DFT results

formula; space group; method; average DOS within approximately ±0.2 eV of the Fermi level [states/eV per atom]; average v_F [10⁵ m/s]
AuAl; P4/nmm; WC; 0.277; 8.215